crystal  symmetry  case  theory  density of electronic states g(E) within roughly 0.4 eV on either side of the Fermi level [states/eV per atom]
V8Rh  I4/mmm  -  r2SCAN+rVV10+SOC  1.113
intermetallic V2WFe  Fm-3m, #225  titanium-for-vanadium substitution (Ti_V), 1 in every 16 substituted  r2SCAN-L  0.646
intermetallic Pt5AgZn6  Cmmm, #65  neutral platinum monovacancy (VPt) (site 2 of 3), simulation box of 36 atoms  DFT-PBEsol  0.234
intermetallic Rh8Pt3  C2/m, #12  neutral rhodium monovacancy (VRh) (site 2 of 4), simulation box of 33 atoms  rSCAN  1.427
intermetallic PdNi2Sn4  R-3m, #166  -  BEEF-vdW  0.382
In5P4As  C2/m, #12  -  DFT-HSE06  0.409
gold aluminum germanide (Au32Al15Ge)  I4/mmm, #139  -  DFT-PBEsol  0.248
TaW3S4Se4  Cm, #8  antimony-for-selenium substitution (SbSe) (site 4 of 4), 1 in every 8 substituted  r2SCAN+D3(BJ)-ATM+SOC  0.229